DFT results

1. amorphous form of Ga2O3, Ga atom (bonded to 4 O; 3.55 Å from the defect) at interstitial H (charge -1; as H on metal; nearest metals Ga at 1.5 Å, Ga at 2.5 Å, Ga at 2.8 Å, Ga at 3.2 Å and Ga at 3.4 Å): LAK on r2SCAN geometries (remark: such values missed their lab check; a learned potential made the glass; usually not the lowest form at this charge) gallium-71 quadrupolar coupling C_Q -5.7 MHz